{"formula": "Ge5Sb3", "sg": "Pm-3m", "xc": "DFT-LDA", "remark": "doubtful", "elastic Debye temperature [K]": 270.9}